Calculated properties

DFT-r2SCAN predicts that La2Pd4PtSn3 in P-4m2 has an unscreened Drude ħω_p of 4.51 eV, a lowest bare plasma energy over all polarisations of 2.51 eV, a lowest plasmon energy of 11.69 eV, a plasmonic quality factor −ε1/ε2 at 633 nm of 0.24, a fraction of incident sunlight absorbed by an opaque specimen of 40 % and a visible transmittance T_vis at a film thickness of 10 nm of 35 %.